| Formula | Case | Method | Remark | Bond length O-O [Å] | Bond length O-Zn [Å] | Hydrogen-bond length from H to its acceptor (accepted from O) [Å] | Height above the adsorbate-free surface's top heavy atom [Å] |
|---|---|---|---|---|---|---|---|
| α-cristobalite SiO$_2$ (101) with silanol number α$_{OH}$ = 4.9 nm⁻² (single silanols) | O atom (in CH3O3Zn; bonded to O and Zn; accepting an H bond from O) of the adsorbed product of the step O-ZnMe* + O3 → O-Zn(OOOMe)* (earlier: ZnMe2 binds at O-H and loses Me as CH4), adsorbed at an areal density of 0.61/nm² | r2SCAN+rVV10 | the product may have lower forms | 1.43 | 1.90 | 1.67 | 1.3 |